First-principles data

At the PBE+D3(BJ) level, AlPSe4 in I222, orthorhombic (lattice parameters set to AlPS4 values) shows a theoretical direct gap Eg,dir of 1.110 eV.

According to PW91, GaInSSe in P3m1, trigonal ((0001) in-plane biaxial strain of -2.4%) has a theoretical direct gap Eg,dir of 1.068 eV.

At the HSE06@PBE level, W3S5Se in Cm, monoclinic shows a theoretical direct gap Eg,dir of 1.729 eV.

According to HSEsol, LiBPbO4 in I-4, tetragonal has a theoretical direct gap Eg,dir of 3.175 eV.